First-principles data

## 3C-SiC (F$\bar{4}$3m), Te dopant on a C site, defects of charge +2 at 1×10²⁰ cm⁻³, 300 K, single-mode relaxation time approximation, no scattering by free electrons or holes
r2SCAN + T-matrix and Boltzmann transport results
remark: this method missed its lab check on dopants that give free carriers; the defect's scattering is probably a little low; may not be converged in the phonon mesh
phonon frequency at 50% cumulative lattice thermal conductivity: 2.1 THz
MFP at the 50% point of the phonon thermal conductivity accumulation function: 1200 nm

## reaction [In(H$_{2}$O)$_{6}$]³⁺ + H$_{2}$NSO$_{3}$⁻ ⇌ [In(H$_{2}$NSO$_{3}$)(H$_{2}$O)$_{5}$]²⁺ + H$_{2}$O in aqueous solution, ligand, in any protonation state: sulfamate
ωB97M-V/C-PCM//B3LYP-D4 with no outer waters results
remark: the same calculation in ωB97M-V/SMD missed its lab check
log10 K$_{assoc}$ at T = 25 °C: 9.1

## amorphous In-Zn-O with In:Zn = 1:1, Zn atom (bonded to 3 O; to 4 O without the defect; 1.73 Å from the defect) at an O vacancy (charge 0; the missing O was bonded to 1 In and 3 Zn; nearest metals In at 1.7 Å, Zn at 1.7 Å, Zn at 1.7 Å, Zn at 2.6 Å and Zn at 3.3 Å)
r²SCAN results
remark: not checked against measurements; a learned potential made the glass; with the core hole its sign may differ
initial-state Zn 1s core-level binding energy shift relative to the Zn average in the defect-free film: 0.97 eV
defect-induced initial-state shift in the Zn 1s binding energy of the same atom: 1.08 eV

## decomposition of adsorbed Ta(NH$_{3}$)I$_{4}$ to adsorbed Ta(NH$_{2}$)I$_{4}$ and adsorbed H on the nitrogen-terminated (10$\bar{1}$1) face of ε-TaN
harmonic transition-state theory on optB88-vdW//rev-vdW-DF2 results
remark: the same calculation in rev-vdW-DF2 missed its lab check on barriers; only an estimate, as no saddle converged; further bonds break past the saddle
log10(k$_{1}$/s⁻¹), forward step, T = 200 °C: 5.8
log10(k$_{1}$/s⁻¹), forward step, T = 300 °C: 7.0
log10(k$_{1}$/s⁻¹), forward step, T = 400 °C: 7.9
log10 of the reverse rate constant in s⁻¹ at 300 °C, per site at unit coverages: -5.1